Calculated properties

Q: What does r²SCAN give for an O atom (bonded to 1 In and 3 Zn; 3.25 Å from the defect) at interstitial H (charge +1; as a hydroxyl; nearest metals Ga at 2.4 Å, Zn at 2.5 Å, Zn at 2.7 Å, Zn at 2.8 Å and Ga at 2.9 Å) in InGaZnO4 in the amorphous phase (remark: not checked against measurements; a learned potential made the glass; includes a lasting rearrangement of the glass; without the cell's charged background, about 0.2 eV higher per unit of positive charge; with the core hole its sign may differ)?
A: The initial-state O 1s binding-energy shift (relative to its element's mean in the defect-free film) is -0.36 eV and the initial-state O 1s binding-energy shift (relative to the same atom without the defect) is 0.29 eV.